TiSb2 (titanium diantimonide) [I4/mcm], (001) plane strained biaxially by +0.5%; PBEsol; (001) out-of-plane strain -0.413 %
NiAs-type rhodium monotelluride; PBEsol; ρ_0 × λ (∥ c) 8.160 10⁻¹⁶ Ω m²
zinc-blende BP [F-43m], +2% uniaxial strain along [111]; LDA; calculated band gap 1.09 eV; vs measured: unstrained BP (zinc blende, F-43m): band gap = 2.0 eV
K4CdSb2 [R-3m]; PBEsol; elastic stiffness c33 34.10 GPa; elastic stiffness c44 3.21 GPa; ν (Hill average) 0.305; longitudinal sound speed in the polycrystalline material 2.792 km s⁻¹; polycrystalline transverse sound velocity 1.479 km s⁻¹; Debye temperature Θ_D from the average sound velocity 140.5 K
PbF2 (lead(II) fluoride) [Fm-3m], at a pressure of 10 GPa; PBEsol; calculated minimum vertical band gap 4.416 eV; vs measured: PbF2 (CaF2 type, Fm-3m) at ambient pressure: band gap = 5.0 eV (approximate)
CaMg2As2 [P-3m1], +1.5% biaxial (0001) strain at constant perpendicular cell length; GW (G0W0 from PBE); calculated minimum vertical band gap 2.226 eV
β-silicon carbide, at a pressure of 5 GPa; PBEsol; ν (Hill average) 0.184; longitudinal sound speed in the polycrystalline material 12.28 km s⁻¹; polycrystalline transverse sound velocity 7.636 km s⁻¹; Debye temperature Θ_D from the average sound velocity 1159 K; vs measured: SiC (3C (β), F-43m) at ambient pressure: Poisson's ratio = 0.14; SiC (3C, F-43m) at ambient pressure: Debye temperature = 1200 K (quoted as acoustic-phonon Debye temperature, approximate); SiC (cubic, F-43m) at ambient pressure: longitudinal speed of sound = 11.2 km/s; SiC (phase not stated) at ambient pressure: transverse speed of sound = 7.52 km/s (ceramic, 293 K, sintered)
Ti2MoCN2 [P3m1], with the lattice vectors of Ti2HfCN2; r²SCAN; calculated band gap 0.00 eV